Computed values

formula  case  theory  remark  lg of the substrate-to-substrate uptake rate ratio, W(110) divided by SiO2, T = 250 °C
bare W(110) vs. a-SiO2 (4.1 OH/nm²)  initial uptake of TaCl5 after the inhibitor (dimethylamino)trimethylsilane (100 Pa; a layer with a one-molecule gap in each cell wherever it stays), gas-phase precursor at a pressure of 10 Pa  transition-state theory on r²SCAN+rVV10 (no better than guessing on published processes)  this method missed its lab check on sticking probabilities; first steps on ideal surfaces, not a film's selectivity; one patch of a glass that a learned potential made; the slab has a lower form; this approach missed its lab check on selectivity; uptake on W(110) may be too high  4.4